Computed values

Task: estimate the HSE06 result for Be2 F8 Ga1 K1 (C2/m, no. 12).
Answer: calculated smallest direct band-gap energy E_g,dir 8.70 eV and calculated band-gap energy (incl. SOC) 8.62 eV

Task: estimate the r²SCAN result for As4 Sc3 Y1 (Cmmm, no. 65).
Answer: mean net atomic charge of Y from Bader analysis 1.79 e, mean net atomic charge of Sc from Bader analysis 1.69 e and mean net atomic charge of As from Bader analysis -1.71 e

Task: estimate the r²SCAN+rVV10 result for K2AgYbCl6 (R-3m).
Answer: mean net atomic charge of K from Bader analysis 0.91 e, mean net atomic charge of Ag from Bader analysis 0.70 e, mean net atomic charge of Yb from Bader analysis 1.98 e and mean net atomic charge of Cl from Bader analysis -0.75 e

Task: estimate the r²SCAN+rVV10 result for C12H10Br2 (C2/c).
Answer: first-order pressure coefficient of the electronic gap -35.6 meV/GPa, calculated ∂E_g/∂(ln V) 0.45 eV, calculated direct-gap volume deformation potential a_V 0.96 eV and bulk modulus B 12.5 GPa

Task: estimate the r²SCAN result for Ac1 Al1 O6 Se1 (P312, no. 149).
Answer: Se 4p orbital occupancy per atom 1.5, Se 4p-band center vs. VBM (occupied states) -5.88 eV, O 2p orbital occupancy per atom 4.9 and O 2p-band center vs. VBM (occupied states) -2.16 eV

Q: What does r²SCAN give for Pd8 S1 Sb2 (C2/m, no. 12)?
A: The electronic density of states at the Fermi level N(E_F) is 0.35 per eV per atom.

Task: estimate the r²SCAN result for the 121Sb Mössbauer spectrum of Mg6Sb2PN (Fm-3m).
Answer: Sb IS vs. InSb 0.99 mm/s and antimony nuclear quadrupole coupling e²Qq 0.00 mm/s

Q: What does r²SCAN give for Al2 B2 O7 Sr1 (R-3c, no. 167)?
A: The m_e* is 0.55 m₀.

Task: estimate the r²SCAN shifted to the HSE06 gap result for Ba2 N3 Pa1 (C2/m, no. 12).
Answer: refractive index in the long-wavelength limit 2.66, high-frequency dielectric constant ε_∞ 7.08, refractive index at 589 nm 3.01, static electronic birefringence 0.054, birefringence at 589 nm 0.161 and direct-transition absorption onset at α = 1 × 10⁴ cm⁻¹ 1.82 eV

Task: estimate the r²SCAN result for Ba3PtAg2 (P2/m).
Answer: Ba 5p orbital occupancy per atom 6.0, Ba 5p-band center vs. E_F (occupied states) -14.20 eV, Pt 5d orbital occupancy per atom 9.5, Pt 5d-band center vs. E_F (occupied states) -2.98 eV, Ag 4d orbital occupancy per atom 9.9 and Ag 4d-band center vs. E_F (occupied states) -4.75 eV

Q: What does r²SCAN give for Ni6Cu5Ge (Immm)?
A: The electronic density of states at the Fermi level N(E_F) is 0.57 per eV per atom.

Q: What does r²SCAN give for Li5 Pa1 Se5 (C2/m, no. 12)?
A: The E_g (r2SCAN, no SOC) is 1.66 eV.

Q: What does r²SCAN+rVV10 give for ZrCl3 (P63/mcm)?
A: The magnitude of C_Q(Cl) is 8.24 MHz and the highest NQR transition frequency for Cl is 4.24 MHz.

Task: estimate the r²SCAN+rVV10 result for magnesium tetrachloroaluminate (C2/c, no. 15).
Answer: G-modulus 6.8 GPa, modulus of elasticity in tension 17.2 GPa, Poisson ratio 0.26, volumetric mass density 2.16 g/cm^3, bulk modulus B 10.6 GPa and elastic anisotropy (universal index) 2.3

Task: estimate the r²SCAN result for As2 Co2 Y1 (P4/nmm, no. 129).
Answer: Y 4d orbital occupancy per atom 2.2, Co 3d orbital occupancy per atom 8.0, Co 3d-band center vs. E_F (occupied states) -1.81 eV, As 4s orbital occupancy per atom 1.5, As 4s-band center vs. E_F (occupied states) -12.15 eV and As 4p orbital occupancy per atom 3.7

Q: What does r²SCAN+rVV10 give for C3H16N6O2S3 (C2/c, no. 15)?
A: The first-order pressure coefficient of the electronic gap is 0.1 meV/GPa, the calculated ∂E_g/∂(ln V) is 0.00 eV, the calculated direct-gap volume deformation potential a_V is 0.21 eV and the bulk modulus B is 17.2 GPa.

Q: What does r²SCAN give for BaCaAs2O7 (P-1)?
A: The O 2p orbital occupancy per atom is 5.1 and the O 2p-band center vs. VBM (occupied states) is -1.82 eV.

Q: What does r²SCAN+rVV10 give for Br8 Li2 Re1 Tl1 (P-1, no. 2)?
A: The VB1–VB2 splitting in the spin channel of the VBM is 0.37 eV.

Q: What does r²SCAN+U give for Na3 O12 S3 V1 (P-1, no. 2)?
A: The elastic constant C24 is 3.3 GPa, the elastic constant C25 is 0.2 GPa, the elastic constant C26 is 5.6 GPa, the elastic constant C34 is 9.4 GPa, the elastic constant C35 is 5.6 GPa and the elastic constant C36 is -2.1 GPa.

Q: What does r²SCAN+rVV10 give for AuRhTe4 (P2/m)?
A: The Drude plasma energy ħΩ_p is 2.11 eV, the RMS Fermi velocity is 4.44 ×10⁵ m/s, the figure of merit ρ_0λ is 51.2 ×10⁻¹⁶ Ω m², the plasma frequency along the direction where it is lowest is 1.33 eV, the largest principal plasma frequency is 2.52 eV and the resistivity × MFP along the best axis is 37.7 ×10⁻¹⁶ Ω m².

Q: What does r²SCAN give for V6Mo5Sn (Immm)?
A: The imaginary part of the interband dielectric function at 3 eV is 24 and the imaginary part of the interband dielectric function at 5 eV is 13.

Task: estimate the r²SCAN result for Al1 Pa1 Tc2 (P4/mmm, no. 123).
Answer: Drude plasma energy ħΩ_p 5.70 eV, RMS Fermi velocity 5.09 ×10⁵ m/s, figure of merit ρ_0λ 8.51 ×10⁻¹⁶ Ω m², plasma frequency along the direction where it is lowest 4.97 eV, largest principal plasma frequency 6.92 eV and resistivity × MFP along the best axis 6.32 ×10⁻¹⁶ Ω m²

Task: estimate the r²SCAN+rVV10 shifted to the HSE06 gap result for Cs2ZrBr4F2 (C2/m).
Answer: direct-transition absorption onset at α = 1 × 10⁴ cm⁻¹ 4.32 eV, calculated E_onset − E_g 0.17 eV, direct-transition absorption onset at α = 10 × 10⁴ cm⁻¹ 4.45 eV, absorption coefficient at 589 nm from direct transitions 0.00 per μm and ideal solar cell efficiency for a 0.5 μm thick absorber with direct absorption only 0.0 %

Q: What does r²SCAN give for In4 Mg3 Ni2 (C2/m, no. 12)?
A: The G-modulus is 20.3 GPa, the modulus of elasticity in tension is 54.0 GPa, the Poisson ratio is 0.33, the volumetric mass density is 5.99 g/cm^3, the bulk modulus B is 45.9 GPa and the elastic anisotropy (universal index) is 3.4.